{"compound": "InGaZnO4 (amorphous, low density, 4.75 g/cm³)", "system": "Ga atom (bonded to 4 O; 3.46 Å from the defect) at interstitial H (charge -1; as H on metal; nearest metals Zn at 1.7 Å, In at 1.8 Å, Zn at 2.9 Å, In at 3.2 Å and Ga at 3.3 Å)", "method": "HSE06 on r2SCAN geometries", "remark": "such values missed their lab check; a learned potential made the glass; usually not the lowest form at this charge", "⁷¹Ga C_Q [MHz]": 18.8}